HSE06 hybrid DFT run on Ba2 F2 Nb2 O1 Se2 in I4/mmm finished: theoretical bandgap = 0.00 eV